First-principles data

amorphous In2O3 (a-In2O3), O atom (bonded to 4 In; 3.44 Å from the defect) at an O vacancy holding two H (charge 0; as two H on metals; the missing O was bonded to 3 In; nearest metals In at 2.2 Å, In at 2.3 Å, In at 2.4 Å, In at 3.2 Å and In at 3.2 Å) by HSE06 on r²SCAN geometries (remark: such values missed their lab check; a learned potential made the glass) → C_Q (e²qQ/h) of ¹⁷O -2.54 MHz
amorphous In-Ga oxide (In:Ga = 1:5), O atom (bonded to 1 In and 2 Ga; 2.63 Å from the defect) at interstitial H (charge +1; as a hydroxyl; nearest metals Ga at 2.3 Å, Ga at 2.5 Å, Ga at 2.5 Å, Ga at 2.7 Å and Ga at 3.2 Å) by LAK on r²SCAN geometries (remark: such values missed their lab check; a learned potential made the glass) → C_Q (e²qQ/h) of ¹⁷O 5.22 MHz
amorphous Ga-Zn-O with Ga:Zn = 1:1, O atom (bonded to 2 Ga and 1 Zn; 3.55 Å from the defect) at interstitial H (charge +1; as a hydroxyl; nearest metals Zn at 2.3 Å, Zn at 2.4 Å, Zn at 2.4 Å, Zn at 2.6 Å and Ga at 3.6 Å) by HSE06 on r²SCAN geometries (remark: such values missed their lab check; a learned potential made the glass) → C_Q (e²qQ/h) of ¹⁷O 4.25 MHz
amorphous Ga2O3 (a-Ga2O3), O atom (bonded to 3 Ga; 3.39 Å from the defect) at interstitial H (charge -1; as a hydroxyl; nearest metals Ga at 2.4 Å, Ga at 2.6 Å, Ga at 2.8 Å, Ga at 2.8 Å and Ga at 2.9 Å) by LAK on r²SCAN geometries (remark: such values missed their lab check; a learned potential made the glass; metals trap two of the electrons) → C_Q (e²qQ/h) of ¹⁷O 5.39 MHz
amorphous Ga-Zn oxide (Ga:Zn = 5:1), O atom (bonded to 2 Ga and 1 Zn at 1.84 to 2.10 Å), defect-free, quenched sample 7 by DFT-r2SCAN (remark: such values missed their lab check; a learned potential made the glass) → C_Q (e²qQ/h) of ¹⁷O 4.95 MHz, η_Q 0.42
amorphous In-Zn oxide (In:Zn = 5:1), O atom (bonded to 3 In; 3.74 Å from the defect) at an O vacancy (charge +2; the missing O was bonded to 1 In and 2 Zn; nearest metals Zn at 2.0 Å, Zn at 2.1 Å, In at 2.3 Å, Zn at 3.2 Å and In at 3.6 Å) by HSE06 on r²SCAN geometries (remark: such values missed their lab check; a learned potential made the glass) → C_Q (e²qQ/h) of ¹⁷O 4.54 MHz
amorphous In-Zn oxide (In:Zn = 1:1), O atom (of a hydroxyl; neighbours In at 2.07 Å (which has 5 O), In at 2.30 Å (6 O), In at 2.47 Å (6 O); H at 1.010 Å; 1.01 Å from the defect) at interstitial H (charge +1; as a hydroxyl; nearest metals In at 2.6 Å, Zn at 2.6 Å, In at 2.6 Å, In at 2.7 Å and In at 3.2 Å) by HSE06 on r²SCAN geometries (remark: such values missed their lab check; a learned potential made the glass) → C_Q (e²qQ/h) of ¹⁷O 4.37 MHz, η_Q 0.53
amorphous oxide with a metal composition of In:Ga:Zn = 1:2:1, O atom (bonded to 1 In and 2 Ga; 3.34 Å from the defect) at an O vacancy (charge +2; the missing O was bonded to 1 In, 1 Ga and 1 Zn; nearest metals Zn at 2.5 Å, In at 2.8 Å, Ga at 2.9 Å, Ga at 3.2 Å and Zn at 3.3 Å) by DFT-r2SCAN (remark: such values missed their lab check; a learned potential made the glass) → C_Q (e²qQ/h) of ¹⁷O 5.30 MHz, η_Q 0.81
amorphous oxide with a metal composition of In:Ga:Zn = 3:1:1, O atom (bonded to 1 In, 1 Ga and 1 Zn; 3.82 Å from the defect) at interstitial H (charge +1; as a hydroxyl; nearest metals In at 2.3 Å, In at 2.6 Å, In at 2.7 Å, In at 2.9 Å and In at 3.3 Å) by LAK on r²SCAN geometries (remark: such values missed their lab check; a learned potential made the glass; includes a lasting rearrangement of the glass) → C_Q (e²qQ/h) of ¹⁷O 5.22 MHz
InGaZnO4 quenched into the amorphous state at 3 K ps⁻¹, O atom (bonded to 3 In at 2.08 to 2.13 Å), defect-free, melt-quenched sample 6 by HSE06 on r²SCAN geometries (remark: such values missed their lab check; a learned potential made the glass) → C_Q (e²qQ/h) of ¹⁷O 4.86 MHz
amorphous In-Ga oxide (In:Ga = 1:1), O atom (bonded to 1 In and 2 Ga; 3.27 Å from the defect) at an O vacancy holding one H (charge +1; as H on metal; the missing O was bonded to 3 Ga; nearest metals Ga at 1.7 Å, Ga at 2.0 Å, Ga at 2.3 Å, Ga at 3.3 Å and In at 3.5 Å) by HSE06 on r²SCAN geometries (remark: such values missed their lab check; a learned potential made the glass) → C_Q (e²qQ/h) of ¹⁷O 5.82 MHz
amorphous Ga-Zn-O with Ga:Zn = 2:1, O atom (bonded to 2 Ga and 1 Zn at 1.80 to 1.99 Å) (the lower in coupling of 2 such), defect-free, melt-quenched sample 3 by DFT-r2SCAN (remark: such values missed their lab check; a learned potential made the glass) → C_Q (e²qQ/h) of ¹⁷O -5.00 MHz, η_Q 0.86
amorphous In-Ga-O with In:Ga = 2:1, O atom (bonded to 3 In and 1 Ga at 1.96 to 2.25 Å), defect-free, melt-quenched sample 5 by DFT-r2SCAN (remark: such values missed their lab check; a learned potential made the glass) → C_Q (e²qQ/h) of ¹⁷O -2.14 MHz, η_Q 0.61
amorphous In-Ga-Zn oxide (In:Ga:Zn = 2:1:3), O atom (bonded to 1 In and 2 Zn; to 1 In and 3 Zn without the defect; 3.28 Å from the defect) at interstitial H (charge -1; as H on metal; nearest metals Zn at 1.7 Å, In at 1.9 Å, Zn at 2.9 Å, Zn at 3.4 Å and Ga at 3.5 Å) by LAK on r²SCAN geometries (remark: such values missed their lab check; a learned potential made the glass; usually not the lowest form at this charge; includes a lasting rearrangement of the glass) → C_Q (e²qQ/h) of ¹⁷O 3.26 MHz
amorphous In-Zn-O with In:Zn = 2:1, O atom (bonded to 3 In at 2.10 to 2.15 Å), defect-free, melt-quenched sample 5 by HSE06 on r²SCAN geometries (remark: such values missed their lab check; a learned potential made the glass) → C_Q (e²qQ/h) of ¹⁷O 3.50 MHz
amorphous oxide with a metal composition of In:Ga:Zn = 1:3:2, O atom (bonded to 2 In and 1 Ga; 3.96 Å from the defect) at interstitial H (charge -1; as a hydroxyl; nearest metals Zn at 2.4 Å, Zn at 2.4 Å, Zn at 2.4 Å, Ga at 2.6 Å and In at 2.7 Å) by DFT-r2SCAN (remark: such values missed their lab check; a learned potential made the glass; metals trap two of the electrons, and in HSE06 such forms are almost never as stable as charge +1; includes a lasting rearrangement of the glass) → C_Q (e²qQ/h) of ¹⁷O 3.92 MHz, η_Q 0.60
amorphous In-Ga-O with In:Ga = 3:1, O atom (bonded to 2 In and 1 Ga; 2.67 Å from the defect) at an O vacancy with one H 3.6 Å away (charge -1; as H on metal; the missing O was bonded to 3 In and 1 Ga; the metals nearest to the vacant site are Ga at 1.3 Å, In at 1.7 Å, In at 2.6 Å, In at 2.6 Å and In at 3.7 Å) by DFT-r2SCAN (remark: such values missed their lab check; a learned potential made the glass; metals trap two of the electrons, and in HSE06 such forms are almost never as stable as charge +1) → C_Q (e²qQ/h) of ¹⁷O 5.55 MHz, η_Q 0.32
amorphous oxide with a metal composition of In:Ga:Zn = 2:1:2, O atom (bonded to 3 In and 1 Zn; 3.20 Å from the defect) at interstitial H (charge +1; as a hydroxyl; nearest metals Zn at 2.5 Å, Zn at 2.6 Å, In at 2.8 Å, In at 2.8 Å and In at 3.2 Å) by HSE06 on r²SCAN geometries (remark: such values missed their lab check; a learned potential made the glass; includes a lasting rearrangement of the glass) → C_Q (e²qQ/h) of ¹⁷O -2.90 MHz
amorphous oxide with a metal composition of In:Ga:Zn = 2:3:1, O atom (bonded to 2 In and 1 Ga; to 1 In, 1 Ga and 1 Zn without the defect; 2.71 Å from the defect) at an O vacancy holding one H (charge +1; as H on metal; the missing O was bonded to 3 In; nearest metals In at 2.0 Å, In at 2.1 Å, In at 2.4 Å, Ga at 3.1 Å and Zn at 3.3 Å) by DFT-r2SCAN (remark: such values missed their lab check; a learned potential made the glass) → C_Q (e²qQ/h) of ¹⁷O 3.66 MHz, η_Q 0.76
amorphous Ga-Zn oxide (Ga:Zn = 1:5), O atom (bonded to 2 Ga and 1 Zn; 3.03 Å from the defect) at an O vacancy holding two H (charge +2; as one H on metal and a hydroxyl; the missing O was bonded to 1 Ga and 3 Zn; nearest metals Ga at 1.8 Å, Zn at 1.9 Å, Zn at 2.5 Å, Ga at 3.2 Å and Zn at 3.2 Å) by LAK on r²SCAN geometries (remark: such values missed their lab check; a learned potential made the glass) → C_Q (e²qQ/h) of ¹⁷O 4.17 MHz
amorphous In-Ga-Zn oxide (In:Ga:Zn = 10:1:1), O atom (neighbours Ga at 1.88 Å (which has 4 O), In at 2.05 Å (5 O), In at 2.14 Å (3 O); 2.66 Å from the defect) at an O vacancy with one H 2.3 Å away (charge -1; as H on metal; the missing O was bonded to 3 In; the metals nearest to the vacant site are In at 1.5 Å, In at 1.9 Å, In at 2.3 Å, In at 3.1 Å and In at 3.5 Å) by HSE06 on r²SCAN geometries (remark: such values missed their lab check; a learned potential made the glass; it may ionize in a larger cell; metals trap two of the electrons, and in HSE06 such forms are almost never as stable as charge +1) → C_Q (e²qQ/h) of ¹⁷O 6.39 MHz, η_Q 0.32
amorphous oxide with a metal composition of In:Ga:Zn = 3:2:1, O atom (bonded to 3 In and 1 Ga; 3.07 Å from the defect) at an O vacancy holding one H (charge -1; as H on metal; the missing O was bonded to 3 In; nearest metals In at 1.9 Å, In at 2.0 Å, In at 2.4 Å, In at 3.0 Å and Ga at 3.5 Å) by DFT-r2SCAN (remark: such values missed their lab check; a learned potential made the glass; metals trap two of the electrons, and in HSE06 such forms are almost never as stable as charge +1) → C_Q (e²qQ/h) of ¹⁷O 1.58 MHz, η_Q 0.77
amorphous oxide with a metal composition of In:Ga:Zn = 5:1:6, O atom (bonded to 3 In and 1 Zn; 3.05 Å from the defect) at an O vacancy holding one H (charge -1; as H on metal; the missing O was bonded to 3 In and 1 Zn; nearest metals Zn at 1.7 Å, In at 1.9 Å, In at 2.7 Å, Zn at 3.1 Å and In at 3.2 Å) by DFT-r2SCAN (remark: such values missed their lab check; a learned potential made the glass; metals trap two of the electrons, and in HSE06 such forms are almost never as stable as charge +1; the sign means little, as η is near 1) → C_Q (e²qQ/h) of ¹⁷O 1.44 MHz, η_Q 0.98
amorphous Ga-Zn-O with Ga:Zn = 1:2, O atom (bonded to 3 Zn at 1.86 to 1.87 Å), defect-free, melt-quenched sample 3 by HSE06 on r²SCAN geometries (remark: such values missed their lab check; a learned potential made the glass) → C_Q (e²qQ/h) of ¹⁷O 4.11 MHz
amorphous oxide with a metal composition of In:Ga:Zn = 3:1:2, O atom (bonded to 2 In and 1 Zn; 2.32 Å from the defect) at interstitial H (charge +1; as a hydroxyl; nearest metals In at 2.4 Å, In at 2.4 Å, Ga at 2.4 Å, Zn at 2.6 Å and Zn at 3.2 Å) by DFT-r2SCAN (remark: such values missed their lab check; a learned potential made the glass) → C_Q (e²qQ/h) of ¹⁷O 5.01 MHz, η_Q 0.69
amorphous In-Ga-Zn oxide (In:Ga:Zn = 1:1:2), O atom (bonded to 1 Ga and 3 Zn; 3.01 Å from the defect) at an O vacancy (charge +2; the missing O was bonded to 1 Ga and 3 Zn; nearest metals Zn at 2.2 Å, Zn at 2.3 Å, Zn at 2.3 Å, Ga at 2.7 Å and Zn at 3.2 Å) by LAK on r²SCAN geometries (remark: such values missed their lab check; a learned potential made the glass) → C_Q (e²qQ/h) of ¹⁷O 2.22 MHz
amorphous In-Zn-O with In:Zn = 1:2, O atom (bonded to 1 In and 3 Zn; 3.47 Å from the defect) at an O vacancy (charge 0; the missing O was bonded to 1 In and 3 Zn; nearest metals Zn at 1.7 Å, Zn at 1.8 Å, In at 2.2 Å, Zn at 2.7 Å and In at 3.0 Å) by LAK on r²SCAN geometries (remark: such values missed their lab check; a learned potential made the glass; it may ionize in a larger cell; includes a lasting rearrangement of the glass) → C_Q (e²qQ/h) of ¹⁷O -1.00 MHz
amorphous In-Ga oxide (In:Ga = 1:2), O atom (bonded to 1 In and 2 Ga; 2.91 Å from the defect) at an O vacancy holding one H (charge +1; as H on metal; the missing O was bonded to 1 In and 2 Ga; nearest metals Ga at 1.8 Å, Ga at 1.9 Å, In at 2.1 Å, Ga at 3.0 Å and Ga at 3.3 Å) by HSE06 on r²SCAN geometries (remark: such values missed their lab check; a learned potential made the glass) → C_Q (e²qQ/h) of ¹⁷O 6.38 MHz
amorphous In-Zn-O with In:Zn = 1:3, O atom (bonded to 4 Zn; 3.58 Å from the defect) at interstitial H (charge +1; as a hydroxyl; nearest metals Zn at 2.4 Å, Zn at 2.4 Å, Zn at 2.5 Å, Zn at 2.5 Å and In at 3.0 Å) by LAK on r²SCAN geometries (remark: such values missed their lab check; a learned potential made the glass; includes a lasting rearrangement of the glass) → C_Q (e²qQ/h) of ¹⁷O -1.46 MHz